Computed values

r2SCAN+rVV10 on rev-vdW-DF2 geometries run on clean Ni(111), ordered monolayer of the phosphonic acid C8H19O3P (R-PO(OH)2 → RPO3* + H2, R = octyl), areal density 3.21 nm⁻², 1-molecule supercell (remark: not checked against measurements; uncertain by about 0.2 μB) finished: coating-induced spin moment change of the ferromagnetic slab = 0.3 μB per molecule
optB88-vdW on rev-vdW-DF2 geometries run on bare Co(0001), ordered monolayer of the carboxylic acid C7HF5O2 (R-COOH → RCOO* + ½ H2, R = pentafluorophenyl), 3.81 molecules per nm², 2 per cell (remark: not checked against measurements; uncertain by about 0.2 μB) finished: coating-induced spin moment change of the ferromagnetic slab = -0.1 μB per molecule